Computed values

formula, symmetry, theory, remark, bulk modulus [GPa]
BaCaRuAlO6, F-43m, r2SCAN, not the ground state, 183